First-principles data

Task: estimate the HSE06 on r²SCAN geometries result for a Ga atom (bonded to 4 O; 3.74 Å from the defect) at an O vacancy holding one H (charge +1; as H on metal; the missing O was bonded to 3 In; nearest metals In at 2.1 Å, In at 2.1 Å, In at 2.2 Å, Zn at 2.9 Å and Ga at 3.4 Å) in amorphous InGaZnO4 (cooled at 3 K/ps) (remark: such values missed their lab check; a learned potential made the glass).
Answer: ⁷¹Ga quadrupolar coupling constant C_Q 25.4 MHz